witherite (BaCO<sub>3</sub>) (space group Pnma, No. 62), O-site vacancy (VO), Wyckoff position 8d at (0.08, 0.04, 0.82)
functional: r2SCAN with HSE06 band edges
unpaired-spin count for q = +2: 0.00
unpaired-spin count for q = +1: 1
unpaired-spin count for q = 0: 0.00
unpaired-spin count for q = -1: 1

CuAl<sub>0.9</sub>In<sub>0.1</sub>Te<sub>2</sub> (space group I-42d, No. 122), random solid solution
functional: r2SCAN+rVV10
mean separation between nearest-neighbor indium and tellurium atoms: 2.79 Å
mean separation between nearest-neighbor aluminum and tellurium atoms: 2.63 Å

SrMg2PtAu (space group I4mm), (103) surface, ending in Mg over Pt
functional: r²SCAN
WF: 3.32 eV

HP-clinoenstatite MgSiO<sub>3</sub>, O-site vacancy (VO), 8f site, fractional coordinates 0.12, 0.27, 0.13
functional: r2SCAN with HSE06 band edges
remark: further charges may be stable
ε(+2/0) − E<sub>v</sub>: 2.91 eV
E<sub>c</sub> − ε(+2/0): 3.73 eV

cubic antiperovskite K<sub>3</sub>OI, I-site vacancy (VI)
functional: r2SCAN+rVV10 with HSE06 band edges
ε(+1/0) − E<sub>v</sub>: 1.05 eV
E<sub>c</sub> − ε(+1/0): 1.32 eV
ε(0/-1) − E<sub>v</sub>: 2.12 eV
E<sub>c</sub> − ε(0/-1): 0.26 eV

zincblende ZnTe, diffusion of Zn-site Al via Zn vacancies, singly negative
functional: HSE
remark: this method missed its lab check
E<sub>m</sub> (3D): 1.52 eV

β-GeSe2 (space group P21/c), Dy on Ge's site, site 4e at 0.17 0.15 0.28
functional: r2SCAN+rVV10 with HSE06 band edges
E<sub>ZPL</sub> (electron capture, initial charge 0): 1.74 eV
relaxation energy for electron capture in charge state 0: 0.97 eV
mean phonon energy ħω for electron capture at q = 0: 14 meV
classical ΔE<sub>b</sub> for nonradiative electron capture at charge 0: 0.15 eV
free-to-bound emission peak (radiative electron capture, initial q = 0): 0.77 eV
luminescence band width at 300 K for capture of an electron by the defect with charge 0: 0.54 eV

Ag2CdSnSe4 (space group I-42m), (103) surface, ending in Ag over Se, from the bulk band edges
functional: HSE
CBM depth below vacuum: 5.08 eV

intermetallic NiPt<sub>5</sub>(100) (space group P4/mmm, No. 123), half a layer of Pt termination above NiPt<sub>2</sub>
functional: r²SCAN
WF: 5.22 eV

Li<sub>2</sub>SnF<sub>6</sub> (lithium tin fluoride) (space group P4<sub>2</sub>/mnm, No. 136), (001) surface, LiF<sub>2</sub> termination above SnF<sub>2</sub>, from the bulk band edges
functional: HSE
CBM depth below vacuum: 2.57 eV

La<sub>3</sub>Ti<sub>2</sub>O<sub>7</sub> (lanthanum titanium oxide) (space group I4/mmm, No. 139), (101) surface, half a layer of La termination above O, La and O
functional: r²SCAN
WF: 2.10 eV

D022 VAl<sub>3</sub>(001) (space group I4/mmm, No. 139), 2 Al termination above VAl
functional: r²SCAN
WF: 4.21 eV